formula  system  theory  remark  core-level Hf 4f7/2 binding-energy shift (relative to the substrate's own line) [eV]
amorphous HfO2 with 6.7 F per nm²  surface Hf atom (bonded to 5 O and F; 4.0 Å below the adsorbate-free surface's top heavy atom) beside reacted SiCl4 (split into Cl3Si (on O) and Cl (on Hf)), coverage 0.84 per nm²  PBEsol ΔSCF on r2SCAN+rVV10 geometries  its lab check passed, but had no case like this; one small patch, and a learned potential made the glass; the surface is metastable, as it has a lower form; other products may be lower; less sure for a transition metal in a compound  0.60